Calculated properties

| Compound | Case | Functional | Remark | Result |
|---|---|---|---|---|
| HfO2 in non-crystalline form | one H2 molecule, at the TS, bottleneck of one cell, ring = 4 Hf + 4 O, d(bottleneck center–nearest atom) = 1.8 Å in the unperturbed host, guest–host d_min = 1.74 Å for H···O | r2SCAN+rVV10 | a learned potential made the glass; for the intact gas, which may also react with the glass | Bader charge of the molecule -0.04 e; bond length in the molecule 0.769 Å; largest displacement of an atom of the glass 0.38 Å; strain energy of the glass 0.50 eV |
| gas-phase dissociative ionization e⁻ + Mo(NtBu)(NMe2)2 → Mo(NtBu)(NMe2) + NMe2⁺ + 2 e⁻ | - | ωB97M-V//ωB97X-D3(BJ) | not checked against measurements; a ground state's spin is unsure; the ion is taken intact, though it has a lower isomer | thermochemical threshold energy at 0 K 11.94 eV |
| O-substituted Rh(110) (one host atom replaced in the top layer) | relaxed O position: off-site | RPBE on rescaled rev-vdW-DF2 geometries | the same calculation in rev-vdW-DF2 missed its lab check on pure metals | substitution energy (O taken from gaseous H2O minus H2, Rh returned to solid Rh) 1.40 eV; segregation energy (from the like site 5.2 Å deep, negative if this site is favored) -2.34 eV |
| gaseous Ta(SH)4 | name: tetrakis(sulfanyl)tantalum | r2SCAN-D4//ωB97X-D3(BJ) | not checked against measurements | vertical ionization energy 7.22 eV; adiabatic ionization energy 6.76 eV; vertical electron affinity 1.17 eV |
| an isolated pair of neutral Sc and Se atoms | lowest electronic state found, relative to the separate atoms | scalar-relativistic LDA | not checked against measurements | interaction energy (0.25 Å apart) 7760.4 eV; interaction energy (0.3 Å apart) 5047.1 eV; interaction energy (0.35 Å apart) 3477.6 eV; interaction energy (0.4 Å apart) 2486.1 eV; interaction energy (0.45 Å apart) 1749.3 eV; interaction energy (0.5 Å apart) 1252.5 eV |
| loss of one H atom from adsorbed CH3C(CH3)C(CH3)CH3 to the Ru(10-11) surface, leaving CH3C(CH2)C(CH3)CH3* and H* | - | RPBE//rev-vdW-DF2 | not checked against measurements | reaction energy (each species adsorbed separately) -0.50 eV |
| substitutional nitrogen impurity (N_O) in an amorphous oxide of In and Ga in the atomic ratio 1:1 | charge -1, as a nitride ion, with N bonded to Ga at 1.87 Å, Ga at 1.88 Å, In at 2.07 Å, Ga at 2.22 Å | r²SCAN | a learned potential made the glass | highest harmonic wavenumber of the defect's atoms, with the host held 734 cm-1; Bader charge of that N -1.61 e |
| AlCl3 adsorbed on silicon (100)-(2×1) terminated with one H per dimer atom | non-dissociative adsorption, θ = 0.85 nm⁻² | r2SCAN+rVV10 | not checked against measurements | adsorption energy (against half a free Al2Cl6 molecule) -0.02 eV |
| an isolated pair of neutral K and Mo atoms | lowest electronic state found, relative to the separate atoms | scalar-relativistic r2SCAN | not checked against measurements | interaction energy (2 Å apart) 3.060 eV; interaction energy (2.2 Å apart) 1.581 eV; interaction energy (2.4 Å apart) 0.727 eV; interaction energy (2.6 Å apart) 0.186 eV; interaction energy (2.8 Å apart) -0.156 eV; interaction energy (3 Å apart) -0.362 eV |
| TiO2:La (rutile, 2 La_Ti + 1 V_O in 16 f.u.) | energetically most favorable arrangement found, no external stress, P1 space group, axes of the rutile parent cell with a ≤ b, single-domain fixed-cell response at 0 K | LDA | the same calculation in r2SCAN+rVV10 missed its lab check; the rutile cell is partly reconstructed; the rutile cell can't hold a distortion that may lower it; the cell is polar, so this may be a frozen ferroelectric's response; undoped rutile TiO2 comes out much too soft | mean static permittivity 73.1; static permittivity along a 55.1; static permittivity along b 67.3; static permittivity along c 96.8 |
| gas-phase reaction Pt(PF3)4 → Pt(PF3)3 + PF3 | - | r2SCAN-D4//PBE0-D3(BJ) | not checked against measurements | bond dissociation enthalpy at 298 K 128.3 kJ/mol |
| gas-phase reaction TiCl(NH2)2⁻ → TiCl(NH2) + NH2⁻ | - | ωB97M-V//ωB97X-D3(BJ) | not checked against measurements; a ground state's spin is unsure | dissociation energy at 0 K 3.87 eV |